DFT results

Calculations on Pt diffusion along the coincidence-site-lattice interface between Rh(111) and Al-terminated α-Al2O3(0001) (near-coincidence 3:1 cell, rotated through 30°, Al2O3 layer under -2.2% and -2.2% in-plane strain) with PBEsol (remark: the same calculation in r2SCAN missed its lab check; an idealized interface; the cell's two interfaces act on each other across the thin layer) yield a relative stability of substitutional Pt (energy above the lowest-energy Pt state there) of 0.00 eV and a ΔE(Pt_Rh–V_Rh) vs. the lowest-energy Pt configuration there of 1.02 eV.